Crystal & Symmetry & System & Functional & Remark & Result \\
\hline
CdCo₂F₆(101̄0) & P3̄1m, trigonal & 13.4 Å slab & DFT (r2SCAN) & doubtful: the cell isn't fully relaxed & ionization potential 5.31 eV \\
orthorhombic lanthanum cuprate & - & Ir on the Cu site, 1-in-4 replacement & DFT (r2SCAN) & - & lattice constant a 5.405 Å; lattice constant b 12.88 Å; lattice constant c 5.656 Å; mean distance from the doped site to its 4 nearest neighbours 2.040 Å; change in volume per atom 3.335 % \\